| compound | system | functional | remark | result |
|---|---|---|---|---|
| normal As-As bond with an extra O atom near the Al2O3/GaAs(001) interface with As termination | interface 1 (Al2O3 on the upper As-terminated GaAs(001) face), 1.0 Å into the GaAs | DFT-r2SCAN | one site in one model; the passivant doesn't stay bonded at the defect; the defect moves or rebonds away from this site; includes a wider rearrangement of the stack; not checked against measurements | binding energy E_b referenced to an isolated O atom, positive for a bound state, with the defect charge unchanged at 0 5.16 eV; binding energy E_b referenced to an isolated O atom, positive for a bound state, with the defect charge unchanged at -1 5.50 eV; energy gain upon attaching an isolated oxygen atom with the electron chemical potential at the VBM of GaAs 5.16 eV |
| nitrogen vacancy with an added oxygen atom near the interface of HfO2 deposited on GaN(0001) | 1.5 Å deep in GaN, interface 1, Ga-face (0001) GaN/HfO2 | DFT-HSE06 | one site in one model; the defect moves or rebonds away from this site; includes a wider rearrangement of the stack; not checked against measurements | binding energy E_b referenced to an isolated O atom, positive for a bound state, with the defect charge unchanged at +1 5.92 eV; energy gain upon attaching an isolated oxygen atom with the electron chemical potential at the VBM of GaN 2.57 eV; binding energy relative to an isolated O atom with the Fermi level at midgap of GaN (positive = bound) 5.78 eV |
| a Si dangling bond (backed by two Si and one O) with added O near the interface of SiO2 on Si0.75Ge0.25(001) strained to Si | 0.8 Å into the Si0.75Ge0.25 from interface 2 | DFT-HSE06 | one site in one model; the site was built around H, so may be tight; a lower structure may be missing; the passivant also bonds to other atoms; not checked against measurements | binding energy E_b referenced to an isolated O atom, positive for a bound state, with the defect charge unchanged at +1 5.40 eV; binding energy E_b referenced to an isolated O atom, positive for a bound state, with the defect charge unchanged at 0 5.82 eV; binding energy E_b referenced to an isolated O atom, positive for a bound state, with the defect charge unchanged at -1 6.71 eV; energy gain upon attaching an isolated oxygen atom with the electron chemical potential at the VBM of Si0.75Ge0.25 5.51 eV; binding energy relative to an isolated O atom with the Fermi level at midgap of Si0.75Ge0.25 (positive = bound) 6.11 eV; BE w.r.t. free O atom (positive = bound, E_F at Si0.75Ge0.25 CB edge) 6.56 eV |
| a Si dangling bond (backed by three O) with added O near the interface of nitrided SiO2 on Si(001) | 5.9 Å into the amorphous SiO2 from interface 1 | DFT-r2SCAN | one site in one model; the site was built around H, so may be tight; a lower structure may be missing; the passivant also bonds to other atoms; not checked against measurements | binding energy E_b referenced to an isolated O atom, positive for a bound state, with the defect charge unchanged at -1 7.87 eV; oxygen binding energy referenced to the free atom for a Fermi level at the silicon valence band edge (positive when bound) 6.33 eV; dissociation energy to release a free O atom with the Fermi level at midgap of Si (positive if bound) 6.71 eV; binding energy referenced to a single O atom in vacuum (n-type limit with E_F at the Si CBM, positive for exothermic binding) 7.09 eV |
| an As vacancy with added O near the interface of Al2O3 on cation-terminated In0.5Ga0.5As(001) | 2.0 Å into the In0.5Ga0.5As from interface 1, the upper cation-terminated (001) face of In0.5Ga0.5As against Al2O3 | HISS | one site in one model; includes a wider rearrangement of the stack; not checked against measurements | binding energy E_b referenced to an isolated O atom, positive for a bound state, with the defect charge unchanged at +1 5.67 eV; binding energy E_b referenced to an isolated O atom, positive for a bound state, with the defect charge unchanged at 0 5.30 eV; binding energy E_b referenced to an isolated O atom, positive for a bound state, with the defect charge unchanged at -1 5.21 eV; energy gain upon attaching an isolated oxygen atom with the electron chemical potential at the VBM of In0.5Ga0.5As 5.67 eV; binding energy relative to an isolated O atom with the Fermi level at midgap of In0.5Ga0.5As (positive = bound) 5.67 eV; BE w.r.t. free O atom (positive = bound, E_F at In0.5Ga0.5As CB edge) 5.65 eV |